DFT results

a single Cu adatom at a B step (with a triangular microfacet), with Mn in every second site of its edge, of Cu(111) by transition-state theory on r²SCAN+rVV10 with PBEsol's prefactor (remark: this method missed its lab check on barriers; the added element's arrangement is assumed; the prefactor is assumed, and may be tenfold off) -> step-down rate per path via exchange with a step-edge atom at 25 °C 1.7e+10 s⁻¹, step-down rate per path via exchange with a step-edge atom at 100 °C 4.3e+10 s⁻¹
p(2×1)-O/Mo(110) (0.5 ML, threefold hollow), C atom (bonded to O and Ru) of intact adsorbed tricarbonyl(1,3-cyclohexadiene)ruthenium, coverage 0.89 per nm² by RPBE ΔSCF on r²SCAN+rVV10 geometries (remark: not checked against measurements; at best metastable, as a reacted form is lower) -> core-level C 1s binding-energy shift (relative to C bonded to O and Ru in gaseous Ru(chd)(CO)3, after adding the adsorbate-free surface's work function) -1.61 eV
InGaZnO4 in a low-density amorphous state at 5.24 g/cm³, O atom (bonded to 1 In, 1 Ga and 1 Zn; 3.68 Å from the defect) at an O vacancy holding two H (charge +2; as one H on metal and a hydroxyl; the missing O was bonded to 2 Ga and 1 Zn; nearest metals Ga at 1.9 Å, Ga at 1.9 Å, Zn at 2.6 Å, In at 3.6 Å and Ga at 3.8 Å) by HSE06 on r²SCAN geometries (remark: such values missed their lab check; a learned potential made the glass) -> ¹⁷O quadrupolar coupling constant C_Q 6.68 MHz
F/Si(100)-(2×1) with F-Si-Si-F dimers, etch step (*Si)2(*SiF)Si• + NF3(g) → (*Si)2(*SiF)SiF + NF2(g) (the dangling bond taking F from NF3), 1.18 nm² cell by HSE06-D3(BJ)//r²SCAN+rVV10 (remark: its k-points omit Γ, so the gap may be too wide) -> vacuum-referenced energy of the slab's lowest unoccupied state after reaction and desorption of any volatile product -5.26 eV
the second transition state in the aqueous cleavage of the Si-O bond of Si(OSiH3)2Cl-OSiH3 (a cluster model of SiO2) by acid hydrolysis with H3O⁺, 3 further explicit waters, etchant at 1 mol/L, associative path; at this point: Si-O breaks and 2 H transfers by ωB97M-V/SMD//B3LYP-D4 -> bond order (Wiberg) of the Si–O linkage to the departing fragment 0.19, net atomic charge of the silicon centre from intrinsic atomic orbitals 1.76 e, net atomic charge of the leaving O from IAO population analysis -0.87 e
clean (0001)-oriented α-Al2O3 surface, F atom (in F4W; bonded to W; one of 3 alike) of reacted WF6 (split into F4W (on Al and O) and 2 × F (on Al)), coverage 0.73 per nm² by r²SCAN ΔSCF on r²SCAN+rVV10 geometries (remark: its lab check passed, but had no case like this; other products may be lower; less sure, as electrons probably drifted into a level that the hole pulls down) -> binding energy Eb of the fluorine 1s level with respect to the vacuum level of the surface without adsorbates (calibrated to one measured line) 690.50 eV
a free-standing (001) film of 7 cation layers cut from rutile (P42/mnm) TiO2, bare by one-shot HSE06 on r²SCAN+rVV10 orbitals and geometries (remark: not checked against measurements; one-shot gaps come out too wide in this compound; the k-mesh can miss a band edge) -> average bulk-based EA of the two surfaces 2.59 eV
NH2* → NH* + H* on the Si-terminated C54-TiSi2(111) surface by harmonic transition-state theory on rev-vdW-DF2 (remark: this method missed its lab check on barriers) -> log10 of the rate constant of the forward reaction in s⁻¹ at 200 °C 2.9, log10 of the rate constant of the forward reaction in s⁻¹ at 300 °C 4.7, log10 of the rate constant of the forward reaction in s⁻¹ at 400 °C 6.0, log10 kb (s⁻¹ per site, unit coverages) at 300 °C 4.1